Computed values

Within HSE06 with spin-orbit coupling, SrSn₂As₂ [R-3m, #166] is found to have a signed inversion gap at the HSE06 level (positive if normal, negative if inverted) of -0.03 eV.
Within HSE06 with spin-orbit coupling, Y2CO [R-3m] is found to have a signed inversion gap at the HSE06 level (positive if normal, negative if inverted) of 0.61 eV, a bandgap calculated using HSE06 with SOC of 0.36 eV and a HSE06 topological band gap of 0.00 eV.
Within HSE06 with spin-orbit coupling, Sr₂AuN [Cmcm, #63] is found to have a signed inversion gap at the HSE06 level (positive if normal, negative if inverted) of 1.24 eV, a bandgap calculated using HSE06 with SOC of 0.07 eV and a HSE06 topological band gap of 0.00 eV.